{"compound": "monoclinic tin telluride Sn2Te5(010) slab", "space_group": "No. 12", "system": "10.7 Å slab", "method": "BEEF-vdW", "remark": "doubtful: it includes the strain energy of another functional's geometry", "surface energy [J/m²]": 0.3}
{"compound": "tetragonal Ta5Mo3 intermetallic", "space_group": "No. 123", "system": "(110) surface, 9.1 Å slab", "method": "EAM (force field)", "surface energy [J/m²]": 2.1}
{"compound": "tetragonal FePt4 intermetallic", "space_group": "No. 87", "system": "(100) surface, 6.1 Å slab", "method": "HSE12s", "remark": "doubtful: it includes the strain energy of another functional's geometry", "surface energy [J/m²]": 2.1}
{"compound": "monoclinic lead mercury sulfide Pb2HgS3(001) slab", "space_group": "No. 12", "system": "12.0 Å slab", "method": "PBEsol", "surface energy [J/m²]": 0.2}
{"compound": "Ni3Cu4", "space_group": "C2/m", "system": "(001) surface, 15.6 Å film", "method": "r2SCAN", "surface energy [J/m²]": 2.1}
{"compound": "rhombohedral Nb2CSb(11-20) slab", "space_group": "No. 166", "system": "9.8 Å slab", "method": "PET-MAD-S 1.6 (machine-learned potential)", "surface energy [J/m²]": 1.9}
{"compound": "monoclinic potassium mercury chloride K2HgCl4(001) slab", "space_group": "No. 12", "system": "20.6 Å slab", "method": "HSE06", "surface energy [J/m²]": 0.1}
{"compound": "MgLaCuGa2", "space_group": "I-4m2", "system": "(100) surface, 8.5 Å film", "method": "HSE06", "remark": "doubtful: it includes the strain energy of another functional's geometry", "surface energy [J/m²]": 1.1}
{"compound": "tetragonal Cr4Ru intermetallic", "space_group": "No. 87", "system": "(100) surface, 12.8 Å slab", "method": "OFR2", "surface energy [J/m²]": 3.2}
{"compound": "tetragonal CoNiCu intermetallic", "space_group": "No. 99", "system": "(110) surface, 5.2 Å slab", "method": "optB88-vdW", "remark": "doubtful: it includes the strain energy of another functional's geometry", "surface energy [J/m²]": 2.6}
{"compound": "trigonal cadmium zinc selenide Cd5ZnSe6(10-10) slab", "space_group": "No. 157", "system": "12.8 Å slab", "method": "Stillinger-Weber (force field)", "surface energy [J/m²]": 0.8}
{"compound": "orthorhombic AgBiSF2(100) slab", "space_group": "No. 63", "system": "7.6 Å slab", "method": "r2SCAN", "surface energy [J/m²]": 0.3}
{"compound": "AuCuF6", "space_group": "P21/c", "system": "(010) surface, 8.3 Å film", "method": "SevenNet-0 (machine-learned potential)", "surface energy [J/m²]": 0.3}
{"compound": "SrMg2P2", "space_group": "P-3m1", "system": "(11-20) surface, 12.8 Å film", "method": "PBEsol", "surface energy [J/m²]": 1.0}
{"compound": "PdNiIn2", "space_group": "Fm-3m", "system": "(110) surface, 4.5 Å film", "method": "HSE06", "remark": "doubtful: it includes the strain energy of another functional's geometry", "surface energy [J/m²]": 1.0}
{"compound": "tetragonal TaAsO5(100) slab", "space_group": "No. 85", "system": "10.0 Å slab", "method": "SevenNet-l3i5+D3(BJ) (machine-learned potential)", "surface energy [J/m²]": 1.3}